Relaxed structures from a DFT study of Y on Hf's site next to interstitial Cu in HfO2 (P21/c)

They can include metastable forms and reference structures, such as a clean host or a free molecule. Learned potentials proposed many of the starting structures, and made any amorphous part.

A periodic cell (CuHf47O96Y, charge +2), relaxed in HSE06:
145
Lattice="-4.2463 10.3485 -5.2284 4.2463 10.3485 5.2284 11.134 -5.1742 -5.2284" pbc="T T T"
Hf 7.712 7.645 -8.937
O 6.185 6.453 -7.899
Cu 9 5.21 -7.846
O 6.647 3.944 -7.706
O 6.698 9.082 -7.735
O 8.414 1.693 -7.105
O 8.539 6.775 -7.072
O 3.372 6.908 -7.03
Hf 5.064 2.774 -6.764
Hf 0.021 7.948 -6.807
Hf 5.067 8.006 -6.757
Hf 7.322 0.202 -6.329
Hf 2.215 5.378 -6.324
Hf 7.323 10.57 -6.303
O 8.961 4.463 -6.196
Hf 7.046 5.402 -6.16
O 3.969 9.535 -6.06
O 9.06 -0.867 -6.03
O 3.948 4.313 -6.018
O 9.023 9.409 -6.028
O -1.146 9.463 -6.012
O 5.769 1.345 -5.35
O 0.649 6.497 -5.364
O 10.883 6.528 -5.367
O 0.684 11.66 -5.38
O 10.965 -3.846 -5.299
O 10.974 1.246 -5.252
O 5.639 6.562 -5.262
O 5.756 11.701 -5.339
O 10.889 11.669 -5.336
O 1.239 8.966 -5.214
O 6.203 3.862 -5.078
O 6.242 9.03 -5.111
O 8.085 0.888 -4.447
O 2.928 5.993 -4.408
O 8.021 6.073 -4.438
O 2.938 11.204 -4.441
O 8.07 11.221 -4.441
Hf -0.162 10.118 -4.286
O -2.119 11.167 -4.255
Hf 9.788 -0.187 -4.148
Hf 4.608 4.942 -4.068
Hf 9.81 5.03 -4.142
Hf 4.671 10.145 -4.131
Hf 9.769 10.111 -4.148
Hf 9.777 15.307 -4.132
Hf 6.908 2.38 -3.711
Hf 12.032 2.37 -3.695
Hf 1.818 7.521 -3.703
Hf 6.863 7.581 -3.651
Hf 12.044 7.562 -3.707
Hf 1.819 12.738 -3.698
Hf 6.879 12.721 -3.708
Hf 11.945 12.673 -3.705
O 8.639 3.486 -3.506
O 8.619 -1.708 -3.417
O 3.462 3.43 -3.379
O 3.54 8.6 -3.437
O 8.596 8.636 -3.4
O -1.705 8.836 -3.425
O -1.655 13.796 -3.401
O 3.509 13.809 -3.415
O 8.6 13.808 -3.419
O 0.28 6.365 -2.757
O 0.201 11.6 -2.754
O 10.375 11.601 -2.76
O 5.338 16.78 -2.753
O 5.342 1.263 -2.743
O 10.448 1.259 -2.706
O 5.315 6.415 -2.686
O 10.452 6.439 -2.749
O 5.311 11.603 -2.721
O 0.777 9.124 -2.624
O 5.824 -1.242 -2.547
O 0.684 3.878 -2.482
O 5.795 3.908 -2.49
O 10.93 3.936 -2.503
O 5.805 9.098 -2.479
O 10.923 9.092 -2.519
O 0.687 14.274 -2.495
O 5.806 14.268 -2.5
O 7.667 1.745 -1.851
O 12.772 1.7 -1.815
O 2.529 6.887 -1.804
O 7.635 6.892 -1.799
O 12.774 6.886 -1.825
O 2.513 12.07 -1.814
O 7.61 12.066 -1.812
O 2.54 17.235 -1.834
O 2.505 1.68 -1.733
Hf -0.895 2.8 -1.525
Hf 4.235 2.789 -1.523
Hf 9.386 2.822 -1.544
Y -0.847 7.869 -1.503
Hf 4.238 7.968 -1.508
Hf 9.35 7.982 -1.523
Hf 4.24 13.149 -1.515
Hf -0.826 13.199 -1.525
Hf 6.521 0.23 -1.164
Hf 1.328 0.149 -1.086
Hf 1.369 5.369 -1.079
Hf 6.462 5.381 -1.078
Hf 11.595 5.391 -1.091
Hf 1.345 10.553 -1.1
Hf 6.446 10.562 -1.066
Hf 1.36 15.766 -1.082
O 3.067 4.284 -0.785
O 8.187 4.301 -0.82
O 13.314 4.305 -0.79
O 3.044 9.47 -0.802
O 8.174 9.488 -0.804
O 3.049 14.648 -0.794
O 4.894 6.496 -0.094
O 10.026 6.504 -0.129
O 4.874 11.677 -0.095
O 0.231 3.837 0.108
O 5.371 3.823 0.12
O 10.503 3.85 0.107
O 5.354 9.016 0.127
O 10.484 9.014 0.096
O 0.219 9.075 0.143
O 0.247 14.21 0.102
O 5.37 14.174 0.123
O 0.235 19.365 0.13
O 7.209 6.038 0.8
O 2.13 6.065 0.805
O 12.344 6.065 0.795
O 2.075 11.237 0.784
O 7.192 11.221 0.821
O 2.122 16.485 0.784
Hf 3.807 4.966 1.093
Hf 8.93 4.964 1.071
Hf 3.78 10.133 1.088
Hf 8.918 10.14 1.075
Hf 3.817 15.303 1.08
Hf 6.028 7.539 1.522
Hf 11.146 7.557 1.506
Hf 5.991 12.698 1.556
O 2.612 8.64 1.828
O 7.744 8.634 1.799
O 2.61 13.831 1.824
O 4.461 6.431 2.517
O 4.441 11.574 2.529
O 4.938 9.084 2.748
Hf 3.343 7.967 3.701

A periodic cell (CuHf47O96Y, charge +1, net moment 1 μB), relaxed in HSE06:
145
Lattice="-4.2463 10.3485 -5.2284 4.2463 10.3485 5.2284 11.134 -5.1742 -5.2284" pbc="T T T"
Hf 7.732 7.612 -8.934
O 6.181 6.45 -7.908
Cu 9.009 5.197 -7.842
O 6.663 3.948 -7.706
O 6.692 9.092 -7.737
O 8.42 1.686 -7.103
O 8.503 6.849 -7.036
O 3.377 6.907 -7.033
Hf 5.084 2.783 -6.767
Hf 0.017 7.946 -6.808
Hf 5.082 8.002 -6.761
Hf 7.325 0.206 -6.33
Hf 2.217 5.38 -6.322
Hf 7.327 10.574 -6.306
Hf 7.103 5.41 -6.158
O 8.968 4.438 -6.089
O -1.138 9.478 -6.062
O 3.964 9.523 -6.057
O 9.061 -0.87 -6.028
O 3.946 4.313 -6.021
O 9.037 9.451 -6.029
O 0.646 6.495 -5.365
O 10.885 6.525 -5.365
O 0.681 11.662 -5.381
O 10.934 -3.844 -5.309
O 10.971 1.248 -5.256
O 5.771 1.343 -5.35
O 5.657 6.561 -5.267
O 5.757 11.699 -5.336
O 10.898 11.677 -5.339
O 1.222 8.966 -5.211
O 6.208 3.861 -5.078
O 6.245 9.033 -5.111
O 8.088 0.887 -4.443
O 2.933 6.004 -4.414
O 8.016 6.073 -4.392
O 2.939 11.204 -4.439
O 8.07 11.228 -4.435
Hf -0.214 10.108 -4.288
O -2.125 11.198 -4.349
Hf 9.794 5.004 -4.152
Hf 9.799 -0.193 -4.147
Hf 4.62 4.949 -4.081
Hf 4.67 10.144 -4.135
Hf 9.779 10.127 -4.144
Hf 9.787 15.31 -4.132
Hf 6.909 2.377 -3.708
Hf 12.035 2.372 -3.696
Hf 1.807 7.526 -3.703
Hf 6.865 7.587 -3.651
Hf 12.036 7.556 -3.71
Hf 1.802 12.73 -3.698
Hf 6.885 12.725 -3.705
Hf 11.991 12.687 -3.712
O 8.631 3.476 -3.465
O -1.666 8.751 -3.483
O 8.617 -1.708 -3.418
O 3.47 3.439 -3.391
O 3.537 8.601 -3.437
O 8.601 8.643 -3.403
O -1.653 13.808 -3.405
O 3.504 13.801 -3.42
O 8.603 13.815 -3.415
O 0.282 6.359 -2.758
O 0.187 11.598 -2.756
O 10.383 11.609 -2.758
O 5.339 16.777 -2.752
O 5.341 1.261 -2.745
O 10.449 1.263 -2.706
O 5.315 6.419 -2.688
O 10.449 6.44 -2.748
O 5.316 11.604 -2.723
O 0.783 9.131 -2.62
O 5.823 -1.244 -2.546
O 0.684 3.877 -2.485
O 5.797 3.912 -2.489
O 10.93 3.932 -2.499
O 5.803 9.103 -2.48
O 10.928 9.096 -2.517
O 0.682 14.265 -2.496
O 5.802 14.268 -2.5
O 2.512 1.694 -1.771
O 7.661 1.737 -1.84
O 12.773 1.709 -1.813
O 2.528 6.889 -1.804
O 7.627 6.909 -1.783
O 12.77 6.884 -1.825
O 2.511 12.064 -1.819
O 7.616 12.074 -1.809
O 2.534 17.234 -1.828
Hf -0.897 2.799 -1.525
Hf 4.236 2.793 -1.528
Hf 9.381 2.82 -1.539
Y -0.855 7.893 -1.508
Hf 4.234 7.972 -1.509
Hf 9.356 7.981 -1.528
Hf 4.236 13.146 -1.521
Hf -0.865 13.188 -1.524
Hf 6.511 0.224 -1.154
Hf 1.34 0.178 -1.079
Hf 1.363 5.37 -1.079
Hf 6.46 5.386 -1.077
Hf 11.591 5.39 -1.094
Hf 1.337 10.552 -1.101
Hf 6.452 10.566 -1.071
Hf 1.351 15.751 -1.086
O 3.068 4.287 -0.79
O 8.185 4.306 -0.815
O 13.308 4.302 -0.79
O 3.048 9.474 -0.802
O 8.182 9.496 -0.811
O 3.051 14.642 -0.803
O 4.894 6.502 -0.095
O 10.021 6.502 -0.128
O 4.878 11.679 -0.1
O 0.237 3.832 0.11
O 5.37 3.825 0.119
O 10.499 3.849 0.11
O 5.358 9.018 0.125
O 10.485 9.01 0.096
O 0.244 9.07 0.15
O 0.24 14.205 0.104
O 5.371 14.177 0.118
O 0.234 19.372 0.125
O 7.2 6.031 0.809
O 2.131 6.067 0.803
O 12.339 6.06 0.795
O 2.081 11.24 0.784
O 7.195 11.218 0.816
O 2.109 16.439 0.783
Hf 3.805 4.962 1.094
Hf 8.925 4.961 1.074
Hf 3.784 10.135 1.089
Hf 8.92 10.136 1.073
Hf 3.814 15.298 1.08
Hf 6.023 7.542 1.525
Hf 11.149 7.553 1.507
Hf 5.998 12.703 1.549
O 2.617 8.642 1.827
O 7.752 8.618 1.783
O 2.611 13.821 1.82
O 4.459 6.427 2.515
O 4.443 11.579 2.524
O 4.942 9.085 2.745
Hf 3.351 7.975 3.704

A periodic cell (CuHf47O96Y), relaxed in HSE06:
145
Lattice="-4.2463 10.3485 -5.2284 4.2463 10.3485 5.2284 11.134 -5.1742 -5.2284" pbc="T T T"
Hf 7.751 7.579 -8.907
Cu 8.499 4.826 -8.206
O 6.155 6.461 -7.915
O 6.704 3.962 -7.73
O 6.679 9.107 -7.732
O 8.409 1.68 -7.112
O 3.376 6.908 -7.029
O 8.477 6.92 -7.008
Hf 5.107 2.8 -6.763
Hf -0.005 7.966 -6.775
Hf 5.091 7.999 -6.756
Hf 2.236 10.568 -6.351
Hf 7.322 0.205 -6.326
Hf 2.214 5.389 -6.316
Hf 7.329 10.576 -6.307
Hf 7.226 5.462 -6.154
O -1.138 9.526 -6.091
O 9.058 -0.874 -6.029
O 3.942 4.315 -6.025
O 8.981 4.423 -6.04
O 3.946 9.511 -6.041
O 9.045 9.475 -6.03
O 0.638 6.498 -5.355
O 0.667 11.671 -5.359
O 10.898 11.658 -5.356
O 10.915 -3.857 -5.317
O 5.768 1.343 -5.346
O 10.96 1.254 -5.263
O 10.889 6.514 -5.349
O 5.687 6.569 -5.264
O 5.758 11.698 -5.332
O 1.18 8.991 -5.174
O 6.221 3.866 -5.092
O 6.245 9.042 -5.106
O 8.089 0.891 -4.446
O 2.939 6.025 -4.417
O 8.04 6.088 -4.352
O -2.118 11.25 -4.425
O 2.947 11.213 -4.433
O 8.072 11.231 -4.429
Hf 9.796 4.979 -4.157
Hf -0.307 10.125 -4.211
Hf 9.803 -0.199 -4.144
Hf 4.64 4.96 -4.104
Hf 4.666 10.145 -4.136
Hf 9.778 10.118 -4.148
Hf 9.79 15.321 -4.142
Hf 12.019 12.618 -3.755
Hf 6.906 2.379 -3.707
Hf 12.031 2.371 -3.698
Hf 1.782 7.538 -3.698
Hf 12.032 7.547 -3.707
Hf 1.788 12.725 -3.696
Hf 6.897 12.728 -3.698
Hf 6.858 7.593 -3.645
O -1.55 8.516 -3.638
O 8.604 -1.701 -3.412
O 3.483 3.45 -3.404
O 8.623 3.47 -3.435
O 3.525 8.608 -3.428
O 8.598 8.646 -3.396
O -1.651 13.815 -3.409
O 3.507 13.796 -3.423
O 8.621 13.818 -3.407
O 0.282 6.345 -2.753
O 10.377 11.599 -2.759
O 5.335 1.261 -2.739
O 10.446 1.267 -2.707
O 5.315 6.423 -2.687
O 10.45 6.437 -2.734
O 0.198 11.617 -2.742
O 5.334 11.605 -2.723
O 5.33 16.779 -2.737
O 0.77 9.144 -2.586
O 5.812 -1.247 -2.526
O 0.686 3.872 -2.483
O 5.802 3.918 -2.492
O 10.928 3.924 -2.49
O 5.799 9.106 -2.478
O 10.93 9.089 -2.511
O 0.68 14.257 -2.505
O 5.808 14.271 -2.498
O 2.515 1.715 -1.8
O 7.648 1.729 -1.829
O 12.771 1.715 -1.81
O 2.518 6.895 -1.798
O 7.619 6.92 -1.767
O 12.769 6.88 -1.815
O 2.523 12.056 -1.819
O 7.631 12.085 -1.796
O 2.512 17.245 -1.798
Hf -0.896 2.794 -1.517
Hf 4.24 2.797 -1.528
Hf 9.369 2.814 -1.531
Y -0.88 7.924 -1.517
Hf 4.226 7.973 -1.509
Hf 9.357 7.976 -1.523
Hf -0.903 13.149 -1.529
Hf 4.241 13.14 -1.529
Hf 1.346 0.202 -1.102
Hf 1.351 5.371 -1.077
Hf 6.458 5.388 -1.073
Hf 11.584 5.388 -1.091
Hf 1.327 10.558 -1.095
Hf 6.462 10.569 -1.072
Hf 1.344 15.713 -1.103
O 3.067 4.293 -0.795
O 8.185 4.312 -0.807
O 13.306 4.3 -0.792
O 3.051 9.479 -0.799
O 8.186 9.497 -0.806
O 3.066 14.636 -0.82
O 4.893 6.506 -0.096
O 10.014 6.502 -0.118
O 4.888 11.679 -0.104
O 0.235 3.821 0.119
O 5.373 3.832 0.116
O 10.499 3.849 0.119
O 5.364 9.018 0.123
O 10.482 9.009 0.107
O 0.231 14.183 0.103
O 5.377 14.18 0.117
O 0.241 19.353 0.112
O 0.265 9.063 0.162
O 7.193 6.024 0.825
O 2.124 6.065 0.804
O 12.329 6.056 0.801
O 2.085 11.238 0.792
O 7.197 11.213 0.818
O 2.066 16.318 0.79
Hf 3.801 4.958 1.093
Hf 8.923 4.96 1.086
Hf 3.786 10.134 1.086
Hf 8.919 10.132 1.084
Hf 3.818 15.282 1.085
Hf 6.019 7.543 1.531
Hf 11.144 7.553 1.523
Hf 6.01 12.712 1.542
O 2.62 8.639 1.825
O 7.752 8.611 1.788
O 2.623 13.795 1.819
O 4.455 6.423 2.508
O 4.449 11.582 2.516
O 4.938 9.085 2.734
Hf 3.354 7.975 3.7

A periodic cell (CuHf47O96Y, charge +2), relaxed in DD-r2SCAN (22% exact exchange):
145
Lattice="-4.2408 10.328 -5.2028 4.2408 10.328 5.2028 11.0645 -5.164 -5.2028" pbc="T T T"
Hf 7.65 7.63 -8.897
O 6.127 6.439 -7.855
Cu 8.934 5.201 -7.807
O 6.6 3.941 -7.671
O 6.65 9.065 -7.699
O 8.333 1.712 -7.049
O 8.476 6.761 -7.036
O 3.319 6.917 -6.974
Hf 0.003 7.928 -6.774
Hf 5.022 2.767 -6.728
Hf 5.024 7.986 -6.721
Hf 7.265 0.198 -6.296
Hf 2.184 5.364 -6.293
Hf 7.266 10.545 -6.271
O 8.906 4.466 -6.165
Hf 6.992 5.389 -6.129
O 3.951 9.54 -6.052
O 9.012 -0.845 -6.017
O 3.928 4.33 -6.008
O 8.97 9.403 -6.012
O -1.148 9.458 -5.997
O 0.663 11.642 -5.351
O 10.887 -3.838 -5.269
O 5.719 1.343 -5.318
O 0.625 6.488 -5.333
O 10.808 6.517 -5.336
O 10.813 11.647 -5.304
O 5.706 11.679 -5.305
O 10.9 1.244 -5.219
O 5.592 6.549 -5.23
O 1.222 8.948 -5.192
O 6.16 3.849 -5.055
O 6.202 9.008 -5.089
O 8.015 0.861 -4.401
O 2.883 5.957 -4.366
O 7.958 6.046 -4.399
O 2.894 11.157 -4.399
O 8.003 11.179 -4.4
Hf -0.172 10.1 -4.266
O -2.127 11.138 -4.235
Hf 9.729 -0.186 -4.124
Hf 9.75 5.02 -4.119
Hf 4.638 10.128 -4.11
Hf 9.711 10.093 -4.126
Hf 9.719 15.281 -4.11
Hf 4.574 4.935 -4.045
Hf 6.862 2.378 -3.692
Hf 11.962 2.368 -3.676
Hf 1.797 7.509 -3.687
Hf 11.972 7.55 -3.688
Hf 1.797 12.715 -3.681
Hf 6.834 12.7 -3.689
Hf 11.874 12.654 -3.683
Hf 6.817 7.569 -3.632
O 8.6 3.459 -3.504
O 8.584 -1.73 -3.418
O 3.451 3.401 -3.383
O 3.528 8.561 -3.441
O 8.557 8.599 -3.398
O -1.707 8.821 -3.41
O -1.645 13.753 -3.4
O 3.498 13.758 -3.419
O 8.564 13.759 -3.419
O 5.302 1.258 -2.725
O 10.383 1.254 -2.686
O 0.265 6.35 -2.741
O 5.274 6.4 -2.668
O 10.386 6.424 -2.728
O 0.183 11.573 -2.737
O 5.272 11.577 -2.701
O 10.31 11.576 -2.74
O 5.3 16.743 -2.734
O 0.771 9.108 -2.614
O 5.795 -1.237 -2.538
O 0.68 3.873 -2.475
O 5.766 3.902 -2.481
O 10.875 3.929 -2.494
O 5.774 9.083 -2.471
O 10.869 9.077 -2.51
O 0.683 14.246 -2.488
O 5.776 14.241 -2.492
O 12.691 1.715 -1.787
O 7.608 1.765 -1.82
O 2.494 6.897 -1.776
O 7.576 6.899 -1.769
O 12.692 6.893 -1.797
O 2.479 12.067 -1.788
O 7.552 12.065 -1.782
O 2.509 17.22 -1.809
O 2.476 1.695 -1.71
Hf -0.894 2.793 -1.516
Hf 4.211 2.781 -1.516
Hf 9.337 2.813 -1.534
Y -0.849 7.854 -1.49
Hf 4.213 7.95 -1.499
Hf 9.301 7.963 -1.515
Hf 4.216 13.12 -1.508
Hf -0.825 13.168 -1.52
Hf 6.486 0.227 -1.16
Hf 1.318 0.149 -1.081
Hf 1.357 5.356 -1.075
Hf 6.425 5.367 -1.072
Hf 11.533 5.377 -1.086
Hf 1.334 10.53 -1.094
Hf 6.41 10.538 -1.061
Hf 1.348 15.732 -1.077
O 3.066 4.298 -0.802
O 8.16 4.315 -0.834
O 13.261 4.317 -0.803
O 3.043 9.473 -0.816
O 8.146 9.491 -0.818
O 3.045 14.638 -0.808
O 4.864 6.487 -0.088
O 9.97 6.492 -0.123
O 4.844 11.657 -0.089
O 0.237 3.828 0.102
O 5.351 3.814 0.115
O 10.458 3.839 0.103
O 5.334 8.997 0.122
O 10.439 8.992 0.092
O 0.228 9.058 0.141
O 5.351 14.145 0.116
O 0.252 14.181 0.098
O 0.241 19.326 0.127
O 2.109 6.033 0.819
O 7.16 6.004 0.816
O 12.269 6.03 0.812
O 2.055 11.197 0.799
O 7.144 11.176 0.835
O 2.105 16.441 0.796
Hf 3.793 4.959 1.087
Hf 8.891 4.957 1.067
Hf 3.767 10.117 1.085
Hf 8.879 10.123 1.07
Hf 3.804 15.276 1.075
Hf 6.001 7.528 1.514
Hf 11.095 7.544 1.499
Hf 5.965 12.677 1.547
O 2.618 8.604 1.802
O 7.727 8.596 1.771
O 2.615 13.786 1.799
O 4.44 6.415 2.51
O 4.42 11.55 2.522
O 4.928 9.068 2.729
Hf 3.339 7.949 3.684

A periodic cell (CuHf47O96Y, charge +1, net moment 1 μB), relaxed in DD-r2SCAN (22% exact exchange):
145
Lattice="-4.2408 10.328 -5.2028 4.2408 10.328 5.2028 11.0645 -5.164 -5.2028" pbc="T T T"
Hf 7.67 7.597 -8.893
O 6.123 6.434 -7.864
O 6.616 3.943 -7.671
O 6.644 9.074 -7.701
O 8.339 1.704 -7.046
O 8.439 6.836 -6.997
O 3.324 6.914 -6.977
Hf -0.001 7.925 -6.774
Hf 5.042 2.774 -6.731
Hf 5.038 7.981 -6.725
Hf 7.269 0.201 -6.298
Hf 2.187 5.364 -6.292
Hf 7.27 10.548 -6.274
O 8.914 4.44 -6.062
Hf 7.048 5.396 -6.126
O 9.013 -0.849 -6.015
O 3.927 4.328 -6.011
O 8.985 9.445 -6.014
O -1.138 9.474 -6.049
O 3.945 9.527 -6.047
O 0.659 11.642 -5.352
O 10.857 -3.837 -5.278
O 5.721 1.34 -5.317
O 0.622 6.484 -5.334
O 10.81 6.512 -5.333
O 5.707 11.675 -5.303
O 10.822 11.654 -5.307
O 10.897 1.245 -5.223
O 5.609 6.548 -5.236
O 1.206 8.946 -5.189
O 6.165 3.847 -5.056
O 6.205 9.01 -5.089
O 8.019 0.859 -4.398
O 2.89 5.968 -4.372
O 7.951 6.041 -4.351
O 2.896 11.156 -4.398
O 8.004 11.183 -4.394
Hf -0.223 10.089 -4.269
O -2.134 11.166 -4.324
Hf 9.74 -0.193 -4.123
Hf 4.586 4.941 -4.058
Hf 9.734 4.994 -4.128
Hf 4.637 10.126 -4.113
Hf 9.721 10.108 -4.123
Hf 9.728 15.282 -4.11
Hf 6.863 2.374 -3.689
Hf 11.965 2.369 -3.677
Hf 1.786 7.512 -3.686
Hf 11.964 7.543 -3.692
Hf 1.78 12.706 -3.681
Hf 6.84 12.701 -3.685
Hf 11.92 12.666 -3.691
Hf 6.819 7.574 -3.632
O 8.592 3.447 -3.462
O -1.666 8.732 -3.471
O 8.582 -1.731 -3.419
O 3.459 3.409 -3.395
O 3.525 8.561 -3.439
O 8.562 8.603 -3.403
O 3.493 13.75 -3.423
O -1.642 13.763 -3.404
O 8.567 13.765 -3.415
O 5.301 1.255 -2.727
O 10.384 1.256 -2.686
O 0.267 6.343 -2.741
O 5.275 6.403 -2.669
O 10.383 6.425 -2.727
O 0.169 11.57 -2.739
O 5.277 11.577 -2.703
O 10.317 11.582 -2.738
O 5.3 16.739 -2.733
O 0.777 9.114 -2.61
Cu -2.121 10.351 -2.6
O 5.794 -1.241 -2.538
O 0.68 3.871 -2.477
O 5.768 3.905 -2.481
O 10.875 3.924 -2.49
O 5.771 9.087 -2.471
O 10.873 9.079 -2.509
O 0.678 14.236 -2.489
O 5.772 14.241 -2.492
O 12.692 1.723 -1.785
O 7.602 1.755 -1.809
O 2.493 6.897 -1.776
O 7.568 6.916 -1.753
O 12.688 6.89 -1.797
O 2.478 12.06 -1.793
O 7.559 12.071 -1.779
O 2.502 17.219 -1.801
O 2.482 1.709 -1.749
Hf -0.895 2.79 -1.516
Hf 4.213 2.783 -1.52
Hf 9.332 2.809 -1.528
Y -0.856 7.875 -1.495
Hf 4.21 7.952 -1.501
Hf 9.306 7.96 -1.518
Hf 4.212 13.116 -1.513
Hf -0.864 13.156 -1.517
Hf 6.476 0.22 -1.15
Hf 1.331 0.176 -1.075
Hf 1.351 5.355 -1.075
Hf 6.424 5.37 -1.071
Hf 11.53 5.375 -1.088
Hf 1.326 10.528 -1.094
Hf 6.416 10.541 -1.066
Hf 1.34 15.716 -1.08
O 3.066 4.299 -0.807
O 8.158 4.319 -0.829
O 13.255 4.313 -0.804
O 3.047 9.476 -0.816
O 8.154 9.498 -0.826
O 3.047 14.632 -0.817
O 4.863 6.491 -0.09
O 9.965 6.489 -0.121
O 4.848 11.657 -0.094
O 0.243 3.821 0.105
O 5.351 3.816 0.114
O 10.454 3.837 0.106
O 5.339 8.998 0.12
O 10.44 8.988 0.092
O 0.252 9.051 0.147
O 5.352 14.147 0.112
O 0.246 14.174 0.1
O 0.24 19.331 0.121
O 2.11 6.034 0.817
O 7.152 5.995 0.825
O 12.265 6.024 0.811
O 2.06 11.198 0.799
O 7.147 11.172 0.831
O 2.09 16.391 0.797
Hf 3.792 4.955 1.09
Hf 8.886 4.952 1.07
Hf 3.771 10.117 1.086
Hf 8.881 10.118 1.069
Hf 3.8 15.27 1.075
Hf 5.996 7.53 1.517
Hf 11.098 7.539 1.5
Hf 5.972 12.68 1.54
O 2.624 8.604 1.801
O 7.735 8.578 1.755
O 2.616 13.775 1.795
O 4.438 6.411 2.508
O 4.423 11.554 2.517
O 4.932 9.068 2.727
Hf 3.347 7.956 3.688

A periodic cell (CuHf47O96Y), relaxed in DD-r2SCAN (22% exact exchange):
145
Lattice="-4.2408 10.328 -5.2028 4.2408 10.328 5.2028 11.0645 -5.164 -5.2028" pbc="T T T"
Hf 7.691 7.562 -8.865
Cu 8.491 4.79 -8.107
O 6.101 6.44 -7.874
O 6.655 3.951 -7.7
O 6.63 9.089 -7.702
O 8.328 1.704 -7.06
O 3.325 6.915 -6.978
O 8.396 6.94 -6.949
Hf 5.068 2.789 -6.732
Hf -0.022 7.945 -6.743
Hf 5.047 7.98 -6.725
Hf 7.268 0.2 -6.299
Hf 2.185 5.373 -6.289
Hf 2.207 10.543 -6.326
Hf 7.274 10.55 -6.28
Hf 7.162 5.452 -6.132
O -1.131 9.53 -6.087
O 9.014 -0.851 -6.023
O 3.922 4.327 -6.018
O 8.932 4.439 -6.043
O 3.928 9.515 -6.036
O 9.003 9.484 -6.026
O 10.842 -3.849 -5.287
O 5.719 1.339 -5.318
O 0.614 6.485 -5.327
O 10.815 6.502 -5.321
O 10.823 11.637 -5.327
O 0.645 11.65 -5.332
O 5.709 11.676 -5.304
O 10.889 1.25 -5.235
O 5.636 6.557 -5.238
O 1.168 8.969 -5.158
O 6.182 3.853 -5.076
O 6.207 9.02 -5.089
O 8.022 0.863 -4.407
O 2.898 5.988 -4.378
O -2.14 11.191 -4.378
O 2.904 11.166 -4.396
O 8.004 11.184 -4.391
O 7.968 6.046 -4.315
Hf -0.314 10.106 -4.196
Hf 9.746 -0.2 -4.125
Hf 4.607 4.95 -4.085
Hf 9.737 4.973 -4.14
Hf 4.633 10.126 -4.118
Hf 9.722 10.1 -4.131
Hf 9.733 15.289 -4.123
Hf 6.861 2.376 -3.694
Hf 11.962 2.368 -3.683
Hf 1.763 7.524 -3.686
Hf 11.962 7.535 -3.692
O -1.539 8.476 -3.65
Hf 11.949 12.599 -3.74
Hf 1.768 12.702 -3.682
Hf 6.852 12.704 -3.683
Hf 6.814 7.578 -3.632
O 8.569 -1.724 -3.419
O 3.473 3.417 -3.41
O 8.589 3.438 -3.446
O 3.514 8.568 -3.434
O 8.563 8.603 -3.404
O 3.498 13.744 -3.43
O -1.633 13.76 -3.418
O 8.584 13.767 -3.412
O 5.296 1.254 -2.724
O 10.382 1.26 -2.692
O 0.27 6.325 -2.74
O 5.276 6.406 -2.672
O 10.384 6.419 -2.72
O 0.184 11.591 -2.727
O 5.294 11.578 -2.707
O 10.314 11.569 -2.743
O 5.291 16.741 -2.721
O 0.766 9.127 -2.582
O 5.785 -1.244 -2.523
O 0.683 3.864 -2.478
O 5.774 3.91 -2.489
O 10.874 3.918 -2.488
O 5.77 9.089 -2.474
O 10.877 9.071 -2.507
O 0.677 14.231 -2.501
O 5.78 14.243 -2.494
O 2.482 1.734 -1.77
O 7.591 1.747 -1.804
O 12.688 1.734 -1.785
O 2.484 6.903 -1.772
O 12.686 6.887 -1.789
O 2.491 12.053 -1.794
O 7.575 12.08 -1.771
O 2.48 17.232 -1.772
O 7.562 6.927 -1.742
Hf -0.892 2.783 -1.511
Hf 4.217 2.786 -1.523
Hf 9.322 2.803 -1.527
Y -0.874 7.899 -1.513
Hf 4.202 7.953 -1.505
Hf 9.31 7.955 -1.519
Hf -0.901 13.119 -1.524
Hf 4.219 13.109 -1.524
Hf 1.337 0.195 -1.097
Hf 1.342 5.354 -1.075
Hf 6.423 5.372 -1.072
Hf 11.524 5.372 -1.089
Hf 1.317 10.533 -1.093
Hf 6.427 10.543 -1.07
Hf 1.334 15.678 -1.1
O 3.07 4.308 -0.816
O 8.159 4.324 -0.827
O 13.255 4.311 -0.81
O 3.051 9.481 -0.817
O 8.16 9.498 -0.825
O 3.065 14.629 -0.84
O 4.864 6.494 -0.094
O 9.96 6.489 -0.116
O 4.858 11.657 -0.101
O 0.244 3.809 0.112
O 5.356 3.821 0.106
O 10.455 3.837 0.109
O 5.346 8.996 0.114
O 10.439 8.986 0.098
O 5.358 14.148 0.108
O 0.237 14.151 0.094
O 0.249 19.313 0.105
O 0.269 9.043 0.152
O 2.103 6.028 0.819
O 7.145 5.988 0.837
O 12.256 6.018 0.814
O 2.064 11.193 0.804
O 7.149 11.165 0.832
O 2.042 16.262 0.805
Hf 3.79 4.95 1.085
Hf 8.885 4.952 1.078
Hf 3.774 10.115 1.079
Hf 8.882 10.113 1.076
Hf 3.804 15.253 1.077
Hf 5.995 7.53 1.519
Hf 11.093 7.538 1.511
Hf 5.984 12.687 1.532
O 2.628 8.599 1.794
O 7.737 8.568 1.757
O 2.632 13.743 1.788
O 4.436 6.408 2.498
O 4.429 11.555 2.507
O 4.929 9.067 2.712
Hf 3.352 7.954 3.679
